- V2ZnO6 in No. 15: r²SCAN+U formation energy -2.2 eV per atom
- Sc2Rh3Si2 in Ibam: r2SCAN formation energy -1.0 eV per atom
- Au5MgBa4 in No. 11: r2SCAN formation energy -0.7 eV per atom
- AlNd2N3 in No. 15: r2SCAN formation energy -1.6 eV per atom